Simulation summary

Ru(CH3NC(CH2)NCH3)(Me-amd)(CO)2 adsorbed on Ru(10-11), Me-amd: N,N'-dimethylacetamidinate; rev-vdW-DF2; shortest ruthenium-ruthenium bond from adsorbate to surface 2.78 angstrom; closest C(ads)–Ru(surf) contact 2.00 angstrom; closest N(ads)–Ru(surf) contact 2.08 angstrom; max. C-C bond length (adsorbate) 1.51 angstrom; d$_{max}$(C-N) within the adsorbate 1.48 angstrom; d$_{max}$(Ru-N) within the adsorbate 2.11 angstrom